DFT results

| compound | symmetry | case | theory | result |
|---|---|---|---|---|
| (100)-oriented CaMnFeSi2 surface | I-4m2 | film 5.8 angstroms in thickness | r²SCAN | mean nearest-neighbour distance 2.473 angstrom; separation of the film's two opposite outermost atomic planes 4.097 angstrom; min. internuclear distance 2.291 angstrom |
| (100)-oriented Sr2ZrTiO6 surface | I4/m | film 8.4 angstroms in thickness | r²SCAN | mean nearest-neighbour distance 2.050 angstrom; separation of the film's two opposite outermost atomic planes 7.696 angstrom; min. internuclear distance 1.766 angstrom |
| (010)-oriented ordered Ta0.6Nb0.4C surface | Immm | film 8.9 angstroms in thickness | r²SCAN | mean nearest-neighbour distance 2.131 angstrom; separation of the film's two opposite outermost atomic planes 6.803 angstrom; min. internuclear distance 2.033 angstrom |
| (110)-oriented Hf2Nb2CN3 surface | P2/m | film 10.7 angstroms in thickness | r²SCAN | mean nearest-neighbour distance 2.170 angstrom; separation of the film's two opposite outermost atomic planes 9.504 angstrom; min. internuclear distance 2.104 angstrom |
| (110)-oriented Ba2Ti3Se8 surface | C2/m | film 13.2 angstroms in thickness | r²SCAN | mean nearest-neighbour distance 2.574 angstrom; separation of the film's two opposite outermost atomic planes 11.36 angstrom; min. internuclear distance 2.380 angstrom |
| NiTe | R3m | sheet, 3 layers | r2SCAN+D3(BJ) | mean nearest-neighbour distance 2.467 angstrom; z_max − z_min of the atomic positions 16.88 angstrom; average interlayer spacing 6.661 angstrom |
| (001)-oriented elemental rubidium surface | I4/mmm | film 21.3 angstroms in thickness | r²SCAN | mean nearest-neighbour distance 4.978 angstrom; separation of the film's two opposite outermost atomic planes 19.49 angstrom; min. internuclear distance 4.962 angstrom |
| (010)-oriented Ti3VC2N2 surface | C2/m | film 6.0 angstroms in thickness | r²SCAN | mean nearest-neighbour distance 1.990 angstrom; separation of the film's two opposite outermost atomic planes 4.559 angstrom; min. internuclear distance 1.922 angstrom |
| (11-20)-oriented RuIr surface | P-6m2 | film 5.4 angstroms in thickness | r²SCAN | mean nearest-neighbour distance 2.521 angstrom; separation of the film's two opposite outermost atomic planes 3.855 angstrom; min. internuclear distance 2.434 angstrom |
| Sc2Ni6Si | - | (0001)-oriented film, ≈11-Å-thick layer with the outermost Ni substituted by Pt, indices in the ordered crystal's lattice basis | GGA-PBEsol | mean nearest-neighbour distance 2.397 angstrom; z_max − z_min of the atomic positions 9.059 angstrom; nearest-neighbor distance between a substituted site and the rest of the film 2.427 angstrom |
| (100)-oriented CaAg2Ga2 surface | P4/nmm | film 4.3 angstroms in thickness | GGA-PBEsol | mean nearest-neighbour distance 2.697 angstrom; separation of the film's two opposite outermost atomic planes 2.456 angstrom; min. internuclear distance 2.575 angstrom |
| (100)-oriented Cs2RbI3 surface | Immm | film 8.0 angstroms in thickness | HSE06 | mean nearest-neighbour distance 3.746 angstrom; separation of the film's two opposite outermost atomic planes 5.410 angstrom; min. internuclear distance 3.631 angstrom |
| (100)-oriented ZrInAl2 surface | I-4m2 | film 8.0 angstroms in thickness | r²SCAN | mean nearest-neighbour distance 2.798 angstrom; separation of the film's two opposite outermost atomic planes 6.333 angstrom; min. internuclear distance 2.632 angstrom |
| (110)-oriented Sc2O surface | I4_1/amd | film 10.8 angstroms in thickness | r²SCAN | mean nearest-neighbour distance 2.139 angstrom; separation of the film's two opposite outermost atomic planes 9.322 angstrom; min. internuclear distance 2.072 angstrom |
| GaAlN2 | Pna21 | (100) surface, 8.2 Å film | HSE06 | mean nearest-neighbour distance 1.831 angstrom; separation of the film's two opposite outermost atomic planes 6.300 angstrom; min. internuclear distance 1.757 angstrom |
| VSe5 | Cmcm | nanosheet, 1-layer slab | r2SCAN+D3(BJ) | mean nearest-neighbour distance 2.473 angstrom; z_max − z_min of the atomic positions 4.810 angstrom; cell length a 3.568 angstrom; cell length b 11.98 angstrom |
| (110)-oriented TiCoAgAl surface | P4mm | film 12.1 angstroms in thickness | r²SCAN | mean nearest-neighbour distance 2.497 angstrom; separation of the film's two opposite outermost atomic planes 10.31 angstrom; min. internuclear distance 2.330 angstrom |
| (11-20)-oriented chromium gallium carbide surface | R3m | film 5.6 angstroms in thickness | GGA-PBEsol | mean nearest-neighbour distance 2.040 angstrom; separation of the film's two opposite outermost atomic planes 4.313 angstrom; min. internuclear distance 1.857 angstrom |
| (110)-oriented CeAl surface | Cmcm | film 8.6 angstroms in thickness | GGA-PBEsol | mean nearest-neighbour distance 2.793 angstrom; separation of the film's two opposite outermost atomic planes 7.094 angstrom; min. internuclear distance 2.592 angstrom |
| (100)-oriented BiMnSe3 surface | P2_1/m | film 12.0 angstroms in thickness | GGA-PBEsol | mean nearest-neighbour distance 2.595 angstrom; separation of the film's two opposite outermost atomic planes 10.99 angstrom; min. internuclear distance 2.452 angstrom |
| (010)-oriented Ca3Co4Ga2 surface | C2/m | film 8.2 angstroms in thickness | GGA-PBEsol | mean nearest-neighbour distance 2.459 angstrom; separation of the film's two opposite outermost atomic planes 6.484 angstrom; min. internuclear distance 2.244 angstrom |
| Rh3BSn | P4/mbm | (101) surface, 10.2 Å film | r²SCAN | mean nearest-neighbour distance 2.141 angstrom; separation of the film's two opposite outermost atomic planes 9.643 angstrom; min. internuclear distance 1.906 angstrom |
| titanium(IV) selenide | P6_3/mmc | nanosheet, 1-layer slab | r2SCAN+D3(BJ) | mean nearest-neighbour distance 2.550 angstrom; z_max − z_min of the atomic positions 3.053 angstrom; cell length a 3.539 angstrom |
| (100)-oriented SrMg2PtGe surface | I4mm | film 6.6 angstroms in thickness | r²SCAN | mean nearest-neighbour distance 2.684 angstrom; separation of the film's two opposite outermost atomic planes 4.816 angstrom; min. internuclear distance 2.419 angstrom |
| (11-20)-oriented LiBaP surface | P-6m2 | film 8.7 angstroms in thickness | r²SCAN | mean nearest-neighbour distance 2.641 angstrom; separation of the film's two opposite outermost atomic planes 6.811 angstrom; min. internuclear distance 2.344 angstrom |
| (100)-oriented Ru2O5 surface | C2/m | film 7.7 angstroms in thickness | r²SCAN | mean nearest-neighbour distance 1.859 angstrom; separation of the film's two opposite outermost atomic planes 5.921 angstrom; min. internuclear distance 1.773 angstrom |
| (001)-oriented Nb2W8Mo surface | C2/m | film 6.8 angstroms in thickness | r²SCAN | mean nearest-neighbour distance 2.638 angstrom; separation of the film's two opposite outermost atomic planes 5.766 angstrom; min. internuclear distance 2.580 angstrom |
| (111)-oriented PdTl2Cl6 surface | Fm-3m | film 11.2 angstroms in thickness | HSE06 | mean nearest-neighbour distance 2.546 angstrom; separation of the film's two opposite outermost atomic planes 8.440 angstrom; min. internuclear distance 2.307 angstrom |
| (100)-oriented LaPdGe2Si surface | I4mm | film 4.4 angstroms in thickness | r²SCAN | mean nearest-neighbour distance 2.628 angstrom; separation of the film's two opposite outermost atomic planes 2.548 angstrom; min. internuclear distance 2.447 angstrom |
| Zr3N4 | R-3m | (11-20) surface, 5.1 Å film | HSE06 | mean nearest-neighbour distance 2.072 angstrom; separation of the film's two opposite outermost atomic planes 3.866 angstrom; min. internuclear distance 1.985 angstrom |
| (010)-oriented Nb2Co3Cu surface | Ama2 | film 4.1 angstroms in thickness | r²SCAN | mean nearest-neighbour distance 2.406 angstrom; separation of the film's two opposite outermost atomic planes 2.676 angstrom; min. internuclear distance 2.341 angstrom |
| Mg3La3Au2In | P-62m | (10-10) surface, 6.5 Å film | r²SCAN | mean nearest-neighbour distance 2.915 angstrom; separation of the film's two opposite outermost atomic planes 5.382 angstrom; min. internuclear distance 2.804 angstrom |